Computed values

| compound | system | method | remark | E_seg vs. substitutional solute in bulk Rh (E_seg < 0: segregation favored) [eV] |
|---|---|---|---|---|
| W solute at the Σ3 (112)[1-10] STGB in fcc Rh | Rh-site substitution, d = 0.5 Å from the GB plane, GB area per solute 0.71 nm² | r2SCAN | this method missed its lab check | 0.24 |
| P at the Rh(111)/TiN(111) coincidence interface with N-terminated TiN | substituting at the most open Rh lattice site, areal density one solute per 1.00 nm², 16:13 cell matching, rotation angle 13.9°, TiN in-plane strains of -0.4% and -0.4% | r2SCAN | not checked against measurements; an idealized interface, with no sites tried inside the TiN | -0.18 |